{"formula": "Sr₂MnAsO₆", "sg": "I4/m", "case": "neutral V_Mn, 40-atom supercell", "xc": "PBEsol+DMFT", "maximum PM-phase persistent d-shell moment [μB]": 2.997, "highest instantaneous on-site magnetic moment of the d electrons [μB]": 3.195}
{"formula": "CuAuF₅", "sg": "C2/c", "case": "Cr_Cu, 1/4 substitution", "xc": "PBEsol+DMFT", "maximum PM-phase persistent d-shell moment [μB]": 2.943, "highest instantaneous on-site magnetic moment of the d electrons [μB]": 3.040}
{"formula": "LaCoNiP₂", "sg": "I4̄m2", "case": "(1 0 0) surface, d_slab = 3.8 Å", "xc": "PBEsol+DMFT", "maximum PM-phase persistent d-shell moment [μB]": 0.168, "highest instantaneous on-site magnetic moment of the d electrons [μB]": 1.381, "quasiparticle mass renormalization": 1.238}
{"formula": "RuIr₃", "sg": "I4/mmm", "case": "Pt_Ir (site 2 of 2), 1/24 substitution", "xc": "PBEsol+DMFT", "maximum PM-phase persistent d-shell moment [μB]": 0.118, "highest instantaneous on-site magnetic moment of the d electrons [μB]": 1.565}
{"formula": "MnRuSe2", "sg": "P-4m2", "case": "sheet, 3 layers", "xc": "PBEsol+DMFT", "maximum PM-phase persistent d-shell moment [μB]": 2.852, "highest instantaneous on-site magnetic moment of the d electrons [μB]": 3.250}
{"formula": "Co₂NiAl₄", "sg": "R3m", "xc": "PBEsol+DMFT", "maximum PM-phase persistent d-shell moment [μB]": 0.367, "highest instantaneous on-site magnetic moment of the d electrons [μB]": 1.428, "quasiparticle mass renormalization": 1.532}
{"formula": "nickel carbodiimide", "sg": "Cmcm", "xc": "PBEsol+DMFT", "maximum PM-phase persistent d-shell moment [μB]": 1.700, "highest instantaneous on-site magnetic moment of the d electrons [μB]": 1.789}
{"formula": "CoNi", "sg": "P6̄m2", "case": "(112̄0) surface, d_slab = 3.7 Å", "xc": "PBEsol+DMFT", "maximum PM-phase persistent d-shell moment [μB]": 1.684, "highest instantaneous on-site magnetic moment of the d electrons [μB]": 1.899}